DFT results

InGeSb in Pnma (pair: In Sb) was studied in a learned potential, in random cells that it relaxed and DFT didn't, where its E$_{ord}$ (MLIP energies, cells relaxed with the MLIP and not DFT) equals 162 meV atom⁻¹.

Within a learned potential, in random cells that it relaxed and DFT didn't, cubic NiV$_6$Ge in Pm-3, no. 200 (pair: Ge Ni) is found to have an E$_{ord}$ (MLIP energies, cells relaxed with the MLIP and not DFT) of -9 meV atom⁻¹.